Computed values

Formula, Symmetry, measured, Theory, Result
Rb₅Li₆B₁₁O₂₂, C2, -, r2SCANh, ΔEf -2.52 eV atom⁻¹
L12 LiAl₃, -, -, r2SCAN+rVV10, bulk modulus B0 71 GPa
half-Heusler GdPdBi, -, -, BEEF-vdW, spin magnetic moment μS on the gadolinium atom 6.94 Bohr magnetons
EuZnGeS₄, Fddd, "EuZnGeS4 (orthorhombic, Fdd2): band gap 2.26 eV (single crystal)", r2SCANh, calculated energy gap 0.37 eV
RbSn₂Br₅, I4/mcm, -, r2SCAN+rVV10, ΔEf -1.16 eV atom⁻¹
Rb₃Nb₂AsSe₁₁, Cc, -, revTPSS, unit-cell edge length a 15.140 angstrom; lattice constant b 13.666 angstrom; c-axis length 10.106 angstrom; β angle 98.24 degrees
perovskite KZnF₃, Pm3̄m, static permittivity 8.85, revPBE, static relative permittivity 11.6
LaNi, Cmcm, -, MS2, volume 22.0 Å³ per atom